At the PBEsol level, InAlBP3 (Pmn21) shows a hole mass (harmonic mean over directions) of 0.286 m_e, a shear modulus (Hill average) of 52.48 GPa, a Young's modulus (Hill average) of 132.1 GPa, a Poisson's ratio (Hill average) of 0.259 and a Vickers hardness (empirical estimate) of 7.924 GPa.
At the r2SCAN level, a substitutional bismuth impurity at the germanium site (BiGe) (4-fold site) in Ba2Cu4SnGe3 (C222) (1 of 9 replaced) shows a substitution energy of -0.03 eV.
At the MS0 level, InAl2Se3 (C2/m) (remark: doubtful: it includes the strain energy of another functional's geometry) shows a formation energy of -0.72 eV per atom.
According to SG4, the (100) surface of ZrNiSi2 (Cmcm) (9.2 Å film) (remark: doubtful: it includes the strain energy of another functional's geometry) has a surface energy of 2.08 J/m².
According to HSE06, SrO3 (Aea2) has a volume of 14.4 Å³ per atom.
At the LDA level, a substitutional chlorine impurity at the sulfur site (ClS) (site 1 of 3) in Pb5CdS3Se3 (Pmm2) (1 of 6 replaced) shows a substitution energy of -0.24 eV.
According to r2SCAN, the (101) surface of TaV2W3 (P4/mmm) (11.8 Å film) has a density of states within about 0.2 eV of the Fermi level of 0.817 states/eV per atom.
At the PBEsol level, a neutral vacancy on the iron sublattice (VFe) (next to 6 Fe, 3 Nb and 3 Y) in YNb3Fe8 (P3m1) (36-atom supercell, referenced to the pure elements) shows a formation energy of 1.25 eV.
According to PBEsol, the (110) surface of VW (Fd-3m) (8.7 Å film) has a work function of 4.86 eV.
At the r2SCAN level, the (0001) Co3Ni3Cu surface (P6_3/m) (10.0 Å thick film) shows a work function of 4.94 eV.
At the r2SCAN+D3(BJ) level, an isolated sheet of SrBiSe2F (P4/nmm) (2-layer stack) shows a hole mass (harmonic mean over directions) of 0.100 m_e.
At the PET-OMat-S (machine-learned potential) level, HfZr4Ag (P4/mmm) shows a lowest optical phonon at the zone centre (negative if imaginary) of 60.65 cm⁻¹.
At the TASK level, a substitutional aluminum impurity at the nickel site (AlNi) in wolframite-type nickel molybdate (1 of 4 replaced) (remark: not the ground state) shows a net spin moment of the cell of 4.999 μB and a largest spin moment on one atom of 1.583 μB.
At the PBEsol level, a neutral vacancy on the selenium sublattice (VSe) in In4HgSeTe2 (P2/m) (32-atom supercell, referenced to the pure elements) shows a formation energy of 1.48 eV.
At the r2SCAN level, CaMgYZn (P4mm) shows a formation energy of -0.21 eV per atom.
At the OFR2 level, Ta2MoN3 (Pmc2_1) shows a density of states within about 0.4 eV of the Fermi level of 0.425 states/eV per atom.
According to r2SCAN, the (010) In2AlNP2 surface (Imm2) (7.9 Å thick film) has a mean distance to the nearest neighbour of 2.244 Å, a distance between the film's outermost nuclei of 6.699 Å and a shortest distance between two atoms of 1.940 Å.
At the PBEsol level, MgMnPd6 (I4mm) shows a magnetic moment of 0.57 μB per atom.
At the r2SCAN level, S substituting for O (site 4 of 4) in MgMn4O8 (C2) (1 in 16) (remark: doubtful: it includes the strain energy of another functional's geometry) shows a substitution energy of 3.32 eV.
According to PET-OMat-S (machine-learned potential), Y4Ru3Ni (I4/mmm) has a lowest optical phonon at the zone centre (negative if imaginary) of 90.49 cm⁻¹.
According to EAM (force field), the (110) Zr3Co2Cu surface (P4/mmm) (4.5 Å thick film) has a surface energy of 2.04 J/m².
According to mBEEF, a (110) thin film of ScPd (~9 Å thick, outermost Sc replaced by Hf) has a work function of 3.11 eV.
At the HSE06 level, a (100) thin film of Zr2Ni2Sb (~10 Å thick, indexed on the ordered crystal's axes, outermost Ni replaced by Cu) shows a work function of 3.72 eV.
At the PBEsol level, Ta2Ti3C5 (Immm) shows a bulk modulus of 299 GPa.
According to PBEsol, Cd5S2Te3 (Imm2) has a shear modulus (Hill average) of 15.26 GPa, a Young's modulus (Hill average) of 41.30 GPa, a Poisson's ratio (Hill average) of 0.353, a longitudinal speed of sound in a polycrystal of 3.471 km/s and a transverse speed of sound in a polycrystal of 1.652 km/s.
At the r2SCAN+SOC level, Pb substituting for In (site 2 of 3) in InGaN2 (Pm) (1 in 6) shows a calculated gap between filled and empty levels of 0.000 eV.
According to BEEF-vdW, substitutional Al on the Bi site in Nb3Bi (Pm-3n, cubic) (1 out of 8) (remark: doubtful: it includes the strain energy of another functional's geometry) has a substitution energy of -0.89 eV.
According to r2SCAN, the (110) RuCuAl3 surface (I4mm) (4.4 Å thick film) has a surface energy of 1.46 J/m².
At the r2SCAN level, AuAl (P-6m2) shows a lattice constant a of 3.931 Å and a lattice constant c of 2.783 Å.
At the PBEsol level, SrIrSi (P2_13) shows a volume of 22.3 Å³ per atom.
According to rVV10, a neutral vacancy on the sulfur sublattice (VS) (site 3 of 5) in Hf2ZrTi2S10 (P-3m1) (supercell of 45 atoms) has a calculated gap between filled and empty levels of 0.000 eV.
At the SG4 level, the (10-10) CdHgS2 surface (R-3m) (5.9 Å thick film) shows an ionization energy of 4.27 eV.